According to r²SCAN ΔSCF on r²SCAN+rVV10 geometries, a Sn atom (in Cl3Sn; bonded to 3 Cl, and to Si of the surface) of reacted SnCl4 (split into Cl3Sn (on Si) and Cl (on Si)) on (2×1)-reconstructed Si(100) surface with one Si–OH and one Si–H per dimer, all Si–OH on the same side of the row (coverage 0.85 per nm²) (remark: not checked against measurements; the surface is metastable, as it has a lower form; other products may be lower) has an initial-state part of the Sn 3d5/2 shift (relative to Sn bonded to 4 Cl in gaseous SnCl4) of -1.44 eV.